When the TS for the homogeneous vapor-phase exchange of ligands that converts HfI4 and TiCl4 into HfClI3 and TiCl3I (singlet pathway, elementary step 1 of 2) is calculated with ωB97X-D3(BJ), the magnitude of ν_imag is 26 cm^-1 and the total Hirshfeld charge of the reactant 1 fragment is -0.02 e.
When gaseous WCl5(py) (name: pentachloro(pyridine)tungsten) is calculated with binary-encounter-Bethe (BEB) theory on Hartree-Fock orbitals with an ωB97M-V threshold (remark: not checked against measurements; its ionization threshold is unsure), the σ_ion (total, electron impact, 10 eV) is 0.158 Å², the σ_ion (total, electron impact, 12 eV) is 0.563 Å², the σ_ion (total, electron impact, 15 eV) is 3.53 Å², the σ_ion (total, electron impact, 20 eV) is 10.3 Å², the σ_ion (total, electron impact, 30 eV) is 20.1 Å² and the σ_ion (total, electron impact, 50 eV) is 28.4 Å².
We ran RPBE//rev-vdW-DF2 on the reaction Al(CH3CH(CH2)CH3)3* → Al(CH3CH(CH2)CH3)2* + CH3CH(CH2)CH3* on Al/Cu-terminated θ-CuAl2(101) (remark: the reactant is unbound in this method, so this means little) and found that its activation barrier relative to the adsorbed reactant is 0.21 eV.
When the reaction AsH2C(CH3)3(g) → AsHC(CH3)3* + H* (dissociative adsorption) at two atoms of one trimer (bare As and bare As) on clean GaAs(111)B-2×2 (1.66 nm² cell) is calculated with rev-vdW-DF2//r2SCAN+rVV10 (remark: not checked against measurements), the adsorption energy before reaction (negative if bound) is -0.38 eV and the reaction energy with the separated reactants as the zero of energy, to the product is -0.37 eV.
When a single carbon atom on a suspended single-layer 1H-WSe2 membrane with one selenium atom missing from its upper side (translocation transition state) is calculated with r2SCAN+rVV10 (remark: bonds of the sheet break open), the harmonic frequency of the adsorbate's highest mode (frozen substrate) is 929 cm^-1 and the 2nd highest harmonic wavenumber of the guest with the sheet frozen is 559 cm^-1.
We ran r²SCAN on an O atom (bonded to 1 In and 2 Zn; 3.20 Å from the defect) at an O vacancy (charge +2; the missing O was bonded to 1 In and 2 Zn; nearest metals Zn at 2.1 Å, Zn at 2.1 Å, In at 2.5 Å, In at 3.4 Å and Zn at 3.5 Å) in amorphous In-Zn-O with In:Zn = 1:1 (remark: such values missed their lab check; a learned potential made the glass) and found that its ¹⁷O quadrupolar coupling constant C_Q is -3.28 MHz and its quadrupolar asymmetry parameter ηQ is 0.80.
When gaseous TaH2F (name: fluorodihydridotantalum) is calculated with binary-encounter-Bethe (BEB) theory on Hartree-Fock orbitals with an ωB97M-V threshold (remark: not checked against measurements), the σ_ion (total, electron impact, 10 eV) is 0.212 Å², the σ_ion (total, electron impact, 12 eV) is 0.581 Å² and the σ_ion (total, electron impact, 15 eV) is 1.58 Å².
We ran detailed balance with unit sticking on rev-vdW-DF2 on the cyclic surface species cyclo[CH(SiH3)CHCHCHCH] on the mixed silicon/titanium-terminated Ti5Si3(0001) face (remark: this method missed its lab check on binding energies; the program warned about an electronic state; some starts fell apart, so it may be short-lived) and found that its log10(kd/s⁻¹) for desorption at 200 °C is -10.0, its log10(kd/s⁻¹) for desorption at 300 °C is -5.1 and its log10(kd/s⁻¹) for desorption at 400 °C is -1.7.
We ran HSE on Si_i in 4H-silicon carbide (4H, charge state +1, S = 1/2, approximately C1 symmetry) (remark: this charge is never the stable one; probably depends on the cell's size; sensitive to the k-mesh) and found that its spin population summed over all C atoms is 0.26 electrons and its spin population summed over all Si atoms is 0.74 electrons.
We ran GGA-PBEsol on a Ti vacancy in a stack of monoclinic HfO2(010) between TiN(001) electrodes with 7.5 more O per nm² (interface 1, electrode-side interfacial plane, coordination 5 N + 1 O, 9.4×10^13 cm^-2) (remark: one site in one model; includes another atom's leaving its site; includes a wider rearrangement of the stack; another form of the defect shifts it differently; only its sign was checked against measurements) and found that its ΔSBH for electrons (positive = increase in effective work function) is -0.09 eV.
We ran RPBE//rev-vdW-DF2 on the reaction Ni(Me-amd)2* → Ni(Me-amd)* + Me-amd* on Al/Ni-terminated NiAl(110) precovered with 12.2 Al per nm² (1.64 nm² cell, Me-amd: N,N'-dimethylacetamidinate) (remark: the barrier may be far too high, as the top wasn't joined to the reactant; no saddle, as the path falls straight to the products; further bonds break past the saddle) and found that its energy of the highest point on the proposed path relative to the gas-phase reactant is -1.58 eV.
We ran ωB97X-D3(BJ) on the gas-phase silylation Co(Me-amd)2 + Si2H6 → Co(Me-amd)(SiH3) + SiH3N(C(CH3)(NCH3))(CH3) (Me-amd: N,N'-dimethylacetamidinate) and found that its 298 K reaction entropy at 1 bar is 34.9 J/(mol K) and its ΔZPVE from reactants to products is 4.8 kJ mol⁻¹.
We ran LC-ωPBE-D3(BJ)/SMD//B3LYP-D4 with no outer waters on the aqueous conversion of [Ti(NO3)(H2O)5]²⁺ (pentagonal bipyramidal, doublet, ligand bound by 2 O) to [Ti(NO3)(H2O)7]²⁺ (square antiprismatic, doublet, ligand bound by 1 O) (balanced by liquid water; ligand, in any protonation state: nitrate) (remark: not checked against measurements) and found that its standard Gibbs free energy change at 25 °C is 52.1 kJ mol⁻¹.
When nickel at the Σ3 (111)[1-10] symmetric tilt grain boundary in fcc rhodium (solute concentration at the boundary of 1 atom/0.75 nm²) is calculated with RPBE (remark: the same calculation in r2SCAN missed its lab check), the segregation energy at the preferred site with respect to the substitutional position in bulk Rh (negative = exothermic) is -0.03 eV.
We ran HSE06 on r2SCAN geometries on a Ga atom (bonded to 4 O at 1.82 to 1.91 Å) in amorphous In-Ga-Zn oxide (In:Ga:Zn = 10:1:1) (defect-free, quenched sample 7) (remark: such values missed their lab check; a learned potential made the glass) and found that its nuclear quadrupole coupling constant C_Q of ⁷¹Ga is 18.6 MHz.
We ran RPBE on r2SCAN geometries on Na migration by the interstitial mechanism in RhSi (Pnma) (axes b < a < c) (remark: not checked against measurements) and found that its Em along [010] is 1.11 eV, its activation energy for migration within the (100) plane is 1.32 eV, its barrier to long-range 3D migration is 1.36 eV, its formation energy of the highest transition state for Na migration, referenced to bulk Na is 5.50 eV, its true interstitial energy above the ground-state configuration on a host lattice site is 0.19 eV and its migration barrier for purely interstitial diffusion, without occupying a host lattice site is 1.13 eV.